First-principles data

We ran rev-vdW-DF2//r²SCAN+rVV10 on SiH3(NiPr2) adsorbed on hydroxylated bixbyite Y2O3(111), with 3.1 bridging OH per nm² (coverage 0.52 per nm², intact) (remark: not checked against measurements) and found that its adsorption energy E$_{ads}$ (negative = exothermic) is -1.12 eV.
We ran ωB97M(2)//PBE0-D3(BJ) on the gas-phase reaction Hf(iBu)(OMe)3 → Hf(OMe)3 + iBu (remark: not checked against measurements) and found that its enthalpy of bond dissociation at 298 K is 309.0 kJ mol⁻¹.
We ran HSE06 + transition-state theory with r²SCAN prefactors on interstitial H in amorphous Ga2O3 (180-atom sample no. 5) (remark: a learned potential made the glass; the activation energy is too high, to judge by measurements) and found that its log10 D (cm²/s) at 100 °C, q = +1 is -19.9, its log10 D (cm²/s) at 200 °C, q = +1 is -16.0, its log10 D (cm²/s) at 300 °C, q = +1 is -13.4 and its log10 D (cm²/s) at 400 °C, q = +1 is -11.6.
When a Zn atom (bonded to 5 O; 3.86 Å from the defect) at an O vacancy (charge +2; the missing O was bonded to 2 In and 1 Zn; nearest metals Zn at 2.0 Å, In at 2.0 Å, In at 2.6 Å, Ga at 3.1 Å and Ga at 3.2 Å) in a-InGaZnO$_4$ (cooling rate 270 K/ps) is calculated with LAK on r²SCAN geometries (remark: such values missed their lab check; a learned potential made the glass), the C_Q (e²qQ/h) of ⁶⁷Zn is 31.4 MHz.
We ran HSE06 ΔSCF on r²SCAN+rVV10 geometries on a surface O atom (bonded to 2 Zr, and to Hf of the adsorbate; 0.1 Å below the adsorbate-free surface's top heavy atom; one of 2 alike) beside the adsorbed product of the step HfCl3* → HfCl2* + Cl* (earlier: HfCl4 dissociates at its bond to Cl) on pristine monoclinic ZrO$_2$(-111) (coverage 0.75 per nm²) (remark: its lab check passed, but had no case like this; the product may have lower forms) and found that its O 1s BE (vs. E$_{vac}$ of the adsorbate-free surface, one-point calibration to experiment) is 535.40 eV and its XPS chemical shift of O 1s from the substrate component is 0.22 eV.
When gaseous TaBr is calculated with PBE0-D3(BJ) (remark: spin-orbit coupling is treated only roughly; a ground state's spin is unsure), the electric dipole moment is 2.13 D, the HOMO energy, E$_{HOMO}$ is -5.53 eV, the calculated HOMO-LUMO separation is 2.90 eV, the vibrational zero-point energy is 1.6 kJ mol⁻¹, the S⦵(298 K) is 268 J/(mol K) and the harmonic frequency of the mode with the highest IR intensity is 264 1/cm.
We ran r²SCAN+rVV10 on W_6 on clean ZrN(100) (lowest heaped or upright form) (remark: the program warned about an electronic state) and found that its smallest W-W separation within the cluster is 2.33 Å, its d$_{min}$ to surface N is 2.06 Å, its Q$_{Bader}$ of the cluster is -0.45 e, its cluster net spin magnetic moment from Hirshfeld analysis is 0.5 μB and its cluster/support interaction energy with the isolated cluster kept at its adsorbed geometry (positive for attraction) is 14.19 eV.
When the recoil ejection of Cl from the surface of initially bare W(110), then modified (added Cl: 3.5 per nm²) (kick along the outward normal to the Cl atom, which has 3 Cl-W bonds to the surface and is outermost, 0.85 nm² cell at 0 K, one trajectory after a recoil of 4.479 eV) is calculated with r²SCAN molecular dynamics, the local magnetic moment in the atomic spheres of the Cl at 10.5 fs is 0.00 μB, the local magnetic moment in the atomic spheres of the Cl at 23.09 fs is 0.00 μB, the local magnetic moment in the atomic spheres of the Cl at 38.09 fs is 0.00 μB, the local magnetic moment in the atomic spheres of the Cl at 53.08 fs is 0.00 μB, the local magnetic moment in the atomic spheres of the Cl at 74.73 fs is 0.00 μB and the local magnetic moment in the atomic spheres of the Cl at 100.21 fs is 0.34 μB.
When MoO2Br2 adsorbed on a-TiO$_2$ slab with 4.1 surface OH per nm² (1.46 nm² cell) is calculated with transition-state theory on ωB97M-V//r²SCAN+rVV10 (remark: not checked against measurements; one patch of a glass that a learned potential made), the activation energy of non-dissociative desorption at 250 °C (Arrhenius) is 1.26 eV, the log10 of the rate constant for non-dissociative desorption in s⁻¹ at 150 °C is 3.4, the log10 of the rate constant for non-dissociative desorption in s⁻¹ at 250 °C is 6.4, the log10 of the rate constant for non-dissociative desorption in s⁻¹ at 350 °C is 8.3 and the log10 of the rate constant for non-dissociative desorption in s⁻¹ at 450 °C is 9.7.
When nitrogen substituting for oxygen in HfZrO$_4$ (space group Pc, monoclinic) (polar orthorhombic phase, Hf and Zr in alternate (001) planes, charge 0, spin 1/2, on the O site with 2 Hf and 1 Zr at a mean 2.11 Å, about C1 symmetry, nucleus: Hf with 6 O at 2.04 to 2.24 Å and 1 N at 2.18 Å, 2.18 Å from the atom with the most spin) is calculated with DD-PBE0 on HSE06 geometries (remark: this charge is never the stable one), the atomic spin population (Voronoi partitioning) is -0.005 electrons.
When the aqueous cleavage of the Ge-Si bond of Ge(SiH3)(OH)2-SiH3 (a cluster model of SiGe) by F⁻ with NH4⁺ (3 further explicit waters, etchant at 1 mol/L, its parts already together, associative path) is calculated with PBE0-D3(BJ)/SMD//B3LYP-D4 (remark: this method missed its lab check), the Gibbs free energy of the reactant complex relative to the separated reactants at 25 °C is 10.0 kJ mol⁻¹, the activation free energy from the separated reactants to the first transition state (Ge–F bond formation) at 25 °C is 32.9 kJ mol⁻¹, the ΔG for forming the first intermediate, an adduct, from the separate reactants at 25 °C is 29.2 kJ mol⁻¹, the ΔG$_{TS2}$ relative to the free reactants (Ge-Si breaking, T = 25 °C) is 125.3 kJ mol⁻¹, the G$_{rel}$ of intermediate 2 after bond scission and attachment of a new group to the center (25 °C, reference: separated reactants) is 117.8 kJ mol⁻¹ and the ΔG‡ of TS3 (step with 2 H transfers) with respect to the separated reactants at 25 °C is 130.4 kJ mol⁻¹.
When the band of the antisymmetric Si-H stretch of SiH3 bonded to Si (one mode per cell) at the reacting site after the step Si2H6(g) → SiH3* + SiH3* (at neighbouring atoms of two dimers in one row (bare Si and bare Ge)) on Si(001)-2×1 with all other surface sites capped by H (2.4 nm² cell) is calculated with rev-vdW-DF2 (remark: not checked against measurements; the product may have lower forms), the integrated IR absorption intensity per cell, polarised along the surface normal is 15 km/mol.
When the reaction cyclo[CCCHCHCH]* → CHCHCHCC* on Mo/N-terminated β-Mo2N(001) is calculated with optB88-vdW//rev-vdW-DF2 (remark: not checked against measurements), the surface reaction energy ΔE, each adsorbate in its own cell is 0.01 eV.
We ran transition-state theory on optB88-vdW//r²SCAN+rVV10 on MoCl5 adsorbed on a full inhibitor layer of butylphosphonic acid (bound by BuPO3H2 + OH* → PC4H10O3* + H2O; 0.7 per nm²) on methylated amorphous SiO$_2$ with 2.8 Si-CH$_3$/nm² and 1.4 OH/nm² (model of SiOCH) (1.45 nm² cell) (remark: not checked against measurements; one patch of a glass that a learned potential made; the slab may have a lower form; with estimated vibrations) and found that its activation energy of non-dissociative desorption at 400 °C (Arrhenius) is 1.42 eV, its log10 of the rate constant for non-dissociative desorption in s⁻¹ at 250 °C is 4.1, its log10 of the rate constant for non-dissociative desorption in s⁻¹ at 400 °C is 7.1 and its log10 of the rate constant for non-dissociative desorption in s⁻¹ at 550 °C is 9.1.
When TaRuSi (space group Ima2) (r2SCAN structure, axes c < a < b) is calculated with HSE06 + Boltzmann transport with a constant mean free path (remark: not checked against measurements), the transverse orbital magnetoresistance Δρ/ρ at Bλ = 100 T nm (averaged over three axes) is 2.2 %, the transverse orbital magnetoresistance Δρ/ρ at Bλ = 1000 T nm (averaged over three axes) is 78 %, the relative resistivity change from orbital motion in a longitudinal magnetic field, averaged over three axes at Bℓ = 100 T nm is 0.56 % and the relative resistivity change from orbital motion in a longitudinal magnetic field, averaged over three axes at Bℓ = 1000 T nm is 14 %.
We ran GGA-PBEsol on the [1-12]-oriented step edge on the (110) face of Cu (space group Fm-3m, cubic) (unreconstructed, one layer high) (remark: the same calculation in r2SCAN+rVV10 missed its lab check) and found that its line energy of an isolated step (extrapolated from terraces 4.1 to 12.4 Å wide) is 39.3 meV/Å.
When the reaction Ta(HBr)NBr* → TaNBr* + HBr* on N-terminated ε-TaN(10-11) is calculated with optB88-vdW//rev-vdW-DF2 (remark: the same calculation in rev-vdW-DF2 missed its lab check), the activation barrier relative to the adsorbed reactant is 0.27 eV.
We ran ωB97M-V//ωB97X-D3(BJ) on gaseous AlH(OH) (name: hydrido(hydroxo)aluminium) and found that its energy change on structural relaxation of the cation after vertical ionization is -0.87 eV and its ΔE$_{relax}$ (anion, neutral geometry → anion geometry) is -0.26 eV.
We ran GGA-PBEsol on perovskite BaTiO3 ((001) film clamped to the lattice of SrMoO3, space group Cm, pseudocubic axes a ≤ b) (remark: the same calculation in r2SCAN+rVV10 missed its lab check; the cell is polar, so this may be a frozen ferroelectric's response; r2SCAN+rVV10 missed a lab check of how strain shifts anatase's soft mode) and found that its soft-mode frequency (E ∥ a) is 124 1/cm, its polar soft-mode frequency ω$_{SM}$ along b is 124 1/cm, its soft TO mode frequency for E ∥ c is 147 1/cm, its relative contribution of the soft mode to the lattice dielectric constant along a is 0.60, its Δε$_{soft}$/ε$_{ion}$ along b is 0.60 and its proportion of the ionic dielectric response along c arising from the soft phonon is 0.22.
When the ionizing collision of an electron with a free CH$_3$I molecule producing CH$_3$ + I⁺ + 2e is calculated with r²SCAN-D4//ωB97X-D3(BJ), the 0 K thermochemical threshold energy is 12.60 eV.
We ran unimolecular rate theory on r²SCAN-D4//PBE0-D3(BJ) on gaseous Ta(CH3)3Cl2 (10 Pa in 100 Pa of N2) (remark: the same calculation in ωB97M-V missed its lab check on main-group rates; faster routes may be missing) and found that its log10 of the total unimolecular decomposition rate constant in s⁻¹ at 100 °C, one-step channels is -8.2, its log10 of the total unimolecular decomposition rate constant in s⁻¹ at 200 °C, one-step channels is -3.6, its log10 of the total unimolecular decomposition rate constant in s⁻¹ at 300 °C, one-step channels is -0.5, its log10 of the total unimolecular decomposition rate constant in s⁻¹ at 400 °C, one-step channels is 1.7 and its decomposition temperature at a total one-step unimolecular rate of 0.01 s⁻¹ is 245 °C.
We ran HSE06 on r²SCAN geometries on an O atom (bonded to 1 In and 3 Zn at 1.90 to 2.17 Å) in amorphous In-Zn-O with In:Zn = 1:1 (defect-free, quenched sample 1) (remark: such values missed their lab check; a learned potential made the glass) and found that its ¹⁷O quadrupole coupling constant (C_Q) is -1.85 MHz.
We ran HSE06 ΔSCF on r²SCAN geometries on an O atom (neighbours Ga at 1.92 Å (which has 4 O), Ga at 1.96 Å (5 O), Zn at 1.99 Å (4 O), In at 2.27 Å (6 O)) in a-InGaZnO (In:Ga:Zn = 4:1:1) (defect-free, quenched sample 4) (remark: not checked against measurements; a learned potential made the glass) and found that its O 1s XPS binding energy shift vs. the mean over O atoms in the defect-free film is 0.66 eV.
We ran r²SCAN on a Ga atom (bonded to 4 O; 3.94 Å from the defect) at an O vacancy (charge +2; the missing O was bonded to 2 In and 1 Ga; nearest metals Ga at 2.0 Å, In at 2.0 Å, In at 2.9 Å, In at 3.4 Å and Ga at 3.5 Å) in amorphous In-Ga-Zn oxide (In:Ga:Zn = 1:2:1) (remark: not checked against measurements; a learned potential made the glass; includes a lasting rearrangement of the glass; without the cell's charged background, about 0.2 eV higher per unit of positive charge; with the core hole its sign may differ) and found that its initial-state Ga 1s core-level shift (CLS) from the mean Ga binding energy in the defect-free film is 0.19 eV and its initial-state ΔBE(Ga 1s) vs. the same atom without the defect is -0.06 eV.